First-principles data

crystal, symmetry, theory, result, lab value
Cu3In2GaSe6, C2, HSE, calculated direct gap Eg^dir 0.95 eV; calculated electronic band gap Eg with SOC included 0.87 eV; calculated spin-orbit-corrected direct band-gap energy 0.87 eV, -
YThAl6, P-6m2, r²SCAN, reflectance at 450 nm 63 %; reflectance at 550 nm 71 %; reflectance at 633 nm 65 %; reflectance at 650 nm 65 %, -
CaAgAuGa2, Imm2, r²SCAN, CIELAB lightness 85; redness (a*) -4; b* 4; C* 6, -
Sr2IrCuGa4, Amm2, r²SCAN, hyperbolic bandwidth 0.00 eV; mean imaginary part of the interband dielectric function from 800 to 2500 nm 38, -
Tl2Tb2HfS6, C2/m, r2SCAN+rVV10 shifted to the HSE06 gap, refractive index n (λ → ∞) 2.53; ion-clamped dielectric constant 6.40; index of refraction at 589 nm 2.73; optical birefringence (λ → ∞) 0.051; birefringence (λ = 589 nm) 0.088; energy at which direct absorption first reaches 1 per micrometre 2.97 eV, -
Sc8Ni3, C2/m, r²SCAN, Curie point Tc 25 K; T_MFA 34 K; ΘCW 34 K; spin-wave bandwidth 49 meV; stiffness constant D in the magnon dispersion E = Dq² 215 meV Å²; exchange stiffness constant Aex 0.22 pJ/m, -
Y2Ni5C3, P4/mbm, r²SCAN, N_4d(EF) of Y in states/(eV·Y atom) 0.21; N_3d(EF) of Ni in states/(eV·Ni atom) 0.33; N_2p(EF) of C in states/(eV·C atom) 0.16, -
Y4RuPt, C2/c, r²SCAN, average Bader volume per Y atom 20.2 Å³; average Bader volume per Ru atom 32.1 Å³; average Bader volume per Pt atom 40.5 Å³, -
W2Co3Ir3, Pm, r²SCAN, D(EF) with spin-orbit interaction 0.50 per eV per atom; cohesion energy calculated with SO coupling 6.19 eV/atom, -
Tl4Sn5S12, P-1, HSE, calculated direct gap Eg^dir 2.15 eV; calculated electronic band gap Eg with SOC included 2.06 eV; calculated spin-orbit-corrected direct band-gap energy 2.13 eV, band gap = 1.51 eV
Ti5Ni4In, P4/m, r²SCAN, formation energy per atom -0.36 eV/atom, -
MgCuGe, P4/nmm, r²SCAN, abs(CQ) for Cu 2.31 MHz; highest pure quadrupole resonance frequency of copper 1.16 MHz; germanium electric field gradient (Vzz) -3.69 ×10²¹ V/m²; ηQ(Ge) 0.00; abs(CQ) for Ge 17.5 MHz; highest pure quadrupole resonance frequency of germanium 2.91 MHz, -
Y2Ir2Si2C, C2/m, r²SCAN, average Bader volume per Y atom 14.7 Å³; average Bader volume per Ir atom 21.9 Å³; average Bader volume per Si atom 16.0 Å³; average Bader volume per C atom 11.7 Å³, -
FeAlTeO6, P-31c, r2SCAN+U, separation of the two highest valence bands in the VBM spin channel 0.02 eV, -
stannous telluride (SnTe), R3m, r2SCAN+rVV10 shifted to the HSE06 gap, refractive index n (λ → ∞) 6.56; ion-clamped dielectric constant 43.1; index of refraction at 589 nm 3.69; optical birefringence (λ → ∞) 0.127; birefringence (λ = 589 nm) 0.263; energy at which direct absorption first reaches 1 per micrometre 0.48 eV, "SnTe (Fm-3m): electronic permittivity = 45; SnTe (rock salt, Fm-3m): refractive index = 6.5 (300 K)"
stillwellite-type lead borophosphate, -, r²SCAN, bulk-to-shear modulus ratio 2.05; longitudinal sound velocity vL 5.41 km s⁻¹; transverse acoustic velocity 2.94 km s⁻¹; average elastic wave velocity vm 3.28 km s⁻¹; Debye characteristic temperature 428 K; minimum lattice thermal conductivity 1.2 W m⁻¹ K⁻¹, -